| Compound | Space group | Case | Functional | Remark | Result |
|---|---|---|---|---|---|
| ZB GaAs | - | Si–H complex (Si_Ga–H_i), charge state 0 | r²SCAN | such values missed their lab check, which had only other elements; one k-point can split like atoms by about 0.3 eV | initial-state chemical shift of the Ga 2p binding energy with respect to the defect-free host, averaged over 3 atoms located 3.0 Å from the center of the defect -0.02 eV; initial-state chemical shift of the Ga 2p binding energy with respect to the defect-free host, averaged over 5 atoms located 4.3 Å from the center of the defect 0.04 eV |
| monoclinic Ga2O3 | - | O vacancy, q = +2, sites: Ga (4 O at 1.84–1.87 Å) and O (4 Ga at 1.87–2.08 Å) | r²SCAN | such values missed their lab check, which had only other elements | Ga 2p E_B(defective) − E_B(pristine) in the initial-state picture for an atom 1.3 Å from the defect centre 0.94 eV; Ga 2p E_B(defective) − E_B(pristine) in the initial-state picture for an atom 3.3 Å from the defect centre 1.04 eV; initial-state chemical shift of the Ga 2p binding energy with respect to the defect-free host, averaged over 2 atoms located 3.4 Å from the center of the defect 1.04 eV; Ga 2p E_B(defective) − E_B(pristine) in the initial-state picture for an atom 4.1 Å from the defect centre 0.93 eV |
| wurtzite GaN | P63mc | Ru on Ga's site, charge +1 | r²SCAN | such values missed their lab check, which had only other elements | mean Ga 2p BE shift vs. defect-free bulk in the initial-state approximation (5 atoms 3.2 Å from the defect centre, lower-valued of 2 groups at this distance) 0.45 eV; mean Ga 2p BE shift vs. defect-free bulk in the initial-state approximation (5 atoms 3.2 Å from the defect centre, higher-valued of 2 groups at this distance) 0.47 eV |